DFT results

| Compound | Case | Functional | Remark | Result |
|---|---|---|---|---|
| zincblende GaP | Mo_Ga, charge -1, atom: Ga with 4 P at 2.36 to 2.37 Å, 3.8 Å from the defect | HSE06 ΔSCF on r2SCAN geometries | such values missed their lab check, which had only other elements; one k-point can split like atoms by about 0.3 eV | ΔBE(Ga 2p) vs. defect-free bulk -0.46 eV |
| amorphous In-Ga-Zn oxide (In:Ga:Zn = 4:1:1) | Ga atom (neighbours O at 1.91, 1.94, 2.01 and 2.08 Å; H at 1.55 Å; nearest metal In at 3.04 Å; 1.55 Å from the defect) at interstitial H (charge -1; as H on metal; nearest metals Ga at 1.6 Å, In at 2.8 Å, In at 3.1 Å, In at 3.3 Å and Ga at 3.3 Å) | LAK ΔSCF on r2SCAN geometries | not checked against measurements; a learned potential made the glass; usually not the lowest form at this charge; without the cell's charged background, about 0.2 eV higher per unit of positive charge | ΔEB(Ga 2p) with respect to the pristine-film Ga average -0.68 eV |
| amorphous ternary oxide containing indium and gallium in a mole ratio of 1 to 2 | Ga atom (with a share of the trapped electrons; neighbours O at 1.86, 1.93 and 2.01 Å; nearest metal Ga at 2.59 Å; 2.78 Å from the defect) at interstitial H (charge -1; as a hydroxyl; nearest metals Ga at 2.5 Å, In at 2.7 Å, Ga at 2.8 Å, Ga at 3.0 Å and In at 3.1 Å) | HSE06 ΔSCF on r2SCAN geometries | not checked against measurements; a learned potential made the glass; metals trap two of the electrons, and in HSE06 such forms are almost never as stable as charge +1; without the cell's charged background, about 0.2 eV higher per unit of positive charge | ΔEB(Ga 2p) with respect to the pristine-film Ga average -0.83 eV |
| amorphous In-Ga-Zn oxide (In:Ga:Zn = 1:3:6) | Ga atom (with a share of the trapped electrons; neighbours O at 1.87, 1.99, 2.00 and 2.07 Å; nearest metal Ga at 2.47 Å; 2.6 Å from the defect) at interstitial H (charge -1; as a hydroxyl; nearest metals Zn at 2.4 Å, In at 2.6 Å, Ga at 2.6 Å, Ga at 2.6 Å and Zn at 2.7 Å) | LAK ΔSCF on r2SCAN geometries | not checked against measurements; a learned potential made the glass; metals trap two of the electrons, and in HSE06 such forms are almost never as stable as charge +1; without the cell's charged background, about 0.2 eV higher per unit of positive charge | ΔEB(Ga 2p) with respect to the pristine-film Ga average -0.37 eV |
| amorphous InGaZn4O7 with an amorphous Al2O3 overlayer | Ga atom (bonded to 4 O at 1.81 to 1.96 Å; 2.9 Å from the defect's centre; 0.1 Å into the amorphous InGaZn4O7 from the interface) at an O vacancy with added F (charge +1; 0.3 Å into the amorphous Al2O3 from the interface) in a stack | PBEsol ΔSCF on HSE06 geometries | atoms' shifts narrowly missed their lab check; one small model of the interface | Ga 2p core-electron binding energy shift (ΔCEBE), zeroed at the interior average of the amorphous InGaZn4O7 film without the defect 1.33 eV; Ga 2p binding energy shift due to initial-state effects, relative to the line averaged over the interior of the amorphous InGaZn4O7 before the defect is introduced 1.18 eV; Ga 2p CLS, screening part (ref. mean line inside defect-free a-InGaZn4O7) 0.15 eV |
| amorphous 1:4:1 indium-gallium-zinc oxide | Ga atom (with a share of the trapped electrons; neighbours O at 1.88, 1.93 and 2.01 Å; nearest metal Zn at 2.54 Å; 1.52 Å from the defect) at an O vacancy (charge 0; the missing O was bonded to 1 In, 2 Ga and 1 Zn; nearest metals Ga at 1.5 Å, Zn at 1.8 Å, In at 2.3 Å, Ga at 2.8 Å and Zn at 3.1 Å) | LAK ΔSCF on r2SCAN geometries | not checked against measurements; a learned potential made the glass | ΔEB(Ga 2p) with respect to the pristine-film Ga average -0.50 eV |
| amorphous ternary oxide containing gallium and zinc in a mole ratio of 2 to 1 | Ga atom (with a share of the trapped electrons; neighbours O at 1.85, 1.88 and 1.90 Å; nearest metal Zn at 2.49 Å; 4.39 Å from the defect) at interstitial H (charge -1; as a hydroxyl; nearest metals Ga at 2.3 Å, Zn at 2.4 Å, Ga at 2.5 Å, Ga at 2.5 Å and Zn at 2.7 Å) | HSE06 ΔSCF on r2SCAN geometries | not checked against measurements; a learned potential made the glass; metals trap two of the electrons; includes a lasting rearrangement of the glass; without the cell's charged background, about 0.2 eV higher per unit of positive charge | ΔEB(Ga 2p) with respect to the pristine-film Ga average -0.51 eV |
| SiO2 on polar GaN surfaces | Ga atom (bonded to 2 N at 2.14 to 2.17 Å with an angle of 96°; 2.3 Å from the defect's centre; 0.2 Å into the GaN from the interface at the Ga face (0001) of GaN) at an N vacancy (charge -1; 1.3 Å into the GaN from the interface at the Ga face (0001) of GaN) in a stack | r2SCAN ΔSCF on HSE06 geometries | atoms' shifts narrowly missed their lab check; one small model of the interface; atoms move off their sites | Ga 2p core-level shift relative to the mean binding energy inside defect-free GaN -1.29 eV |